First-principles data

## CaCd2As2 (P-3m1, No. 164)
LAK results
remark: doubtful: the result may have an error that comes from the set-up or the analysis
min. optical phonon freq. at Γ (imag. as negative): 59.19 cm⁻¹